Mg2Cd3S5 (space group R3m) (+1.5% biaxial strain in the (0001) plane, other dimensions held) was studied in DFT-PBEsol, where its calculated VBM–CBM gap equals 1.53 eV.

Within PET-OMAD-S (machine-learned potential), tetragonal Mg₄CdTe₅ (space group I-4m2) is found to have a wavenumber of the lowest-lying optical phonon at the Brillouin zone centre (negative if imaginary) of 28.88 1/cm.